| Crystal | Symmetry | Case | Method | Remark | Substitution energy [eV] |
|---|---|---|---|---|---|
| Y8GeAs4S3 | R-3m, rhombohedral | substitutional Sn on the As site (site 2 of 2), sublattice concentration 1/8 | GGA-PBEsol | - | 2.27 |
| MoWO4 | P-6m2, hexagonal | substitutional Cr on the W site, +2% (0001) epitaxial strain, dopant fraction 1/4 | r²SCAN | doubtful: it includes the strain energy of another functional's geometry | 1.21 |
| InGa2TeSe2 | P1 | I substituting for Se (site 4 of 4), 1 in 12 | HSE06+D3(BJ) | doubtful | 1.41 |
| AuAgBa2Sb2 | P-6m2, hexagonal | substitutional Ge on the Sb site (next to 3 Ag), sublattice concentration 1/8 | r2SCAN+SOC | - | 1.42 |
| Cs4HCl2Br | P2/m, monoclinic | substitutional Rb on the Cs site (next to 2 Br, 3 Cl and 1 H), sublattice concentration 1/16 | r²SCAN | - | 0.05 |
| Al3Pt2 | P-3m1, trigonal | substitutional Ga on the Al site (6-fold site), sublattice concentration 1/27 | DFT-LDA | doubtful: it includes the strain energy of another functional's geometry | 0.71 |
| manganese (Mn) | I-43m, cubic | substitutional vanadium (site 1 of 4), sublattice concentration 1/29 | GGA-PBEsol | doubtful | -0.59 |
| D019 Ti3Sn | P63/mmc | Bi substituting for Sn, 1 in 6 | r²SCAN | - | 0.78 |
| Nb3B2 | P4/mbm | Zn substituting for Nb (12-fold site), 1 in 18 | r2SCAN+SOC | doubtful: it includes the strain energy of another functional's geometry | 1.03 |
| Mo3Nb2Hf | P4/mmm, tetragonal | substitutional Ta on the Nb site, sublattice concentration 1/8 | PET-OMat-S (machine-learned potential) | - | -0.16 |
| Bi2Ge3O9 | P63/m | Mn substituting for Bi, 1 in 4 | r²SCAN | - | -0.23 |
| In3Y9N2 | P-3m1, trigonal | substitutional Cl on the N site, sublattice concentration 1/4 | r²SCAN | doubtful | 1.93 |
| Ti2BrI5 | Amm2, orthorhombic | substitutional S on the I site (site 2 of 3), sublattice concentration 1/20 | r2SCAN+D3(BJ) | doubtful: the cells may differ in a second way, such as a distortion that only some of them made, so their differences needn't come from the stated change | -0.44 |
| NiPd3Se8 | C2/m, monoclinic | substitutional Cl on the Se site (site 2 of 3), sublattice concentration 1/24 | r2SCAN+D3(BJ) | - | -0.33 |
| Cd3Mg2S5 | R3m, rhombohedral | substitutional Li on the Mg site (site 1 of 2), sublattice concentration 1/8 | r²SCAN | - | 2.26 |
| Al3Zn3Ta2 | Pmmm, orthorhombic | substitutional In on the Zn site (next to 4 Al, 4 Ta and 4 Zn), sublattice concentration 1/12 | HSE | - | 1.07 |
| Pt2ZrS3Se3 | P3m1, trigonal | substitutional As on the Se site (site 2 of 3), sublattice concentration 1/12 | PET-OMat-S+D3(BJ) (machine-learned potential) | - | 0.43 |
| Hg2Cd2SeTe3 | Pm, monoclinic | substitutional Mn on the Cd site (next to 1 Se and 3 Te), sublattice concentration 1/8 | HSE | doubtful: it includes the strain energy of another functional's geometry | -0.31 |
| GaNiPt2 | P4/mmm, tetragonal | substitutional Pd on the Pt site, sublattice concentration 1/16 | r²SCAN | - | -0.47 |
| Pt3TeSSe4 | P3m1, trigonal | substitutional Bi on the Se site (site 4 of 4), sublattice concentration 1/16 | PET-OMat-S (machine-learned potential) | doubtful: it includes the strain energy of another functional's geometry | 0.27 |
| Hf5N2 | P-1, triclinic | substitutional Bi on the Hf site (site 3 of 3), sublattice concentration 1/20 | GGA-PBEsol | - | 3.54 |
| Ni3CoNb2 | P63/mmc, hexagonal | substitutional Fe on the Co site, sublattice concentration 1/6 | PET-OMat-S (machine-learned potential) | - | 0.02 |
| In2Ga4As3Sb3 | P31m | Cd substituting for In, 1 in 6 | HSE | - | 0.69 |
| Ge2Sb4S3Te5 | Cm | In substituting for Ge (site 2 of 2), 1 in 6 | DFT-LDA | doubtful: it includes the strain energy of another functional's geometry | 0.05 |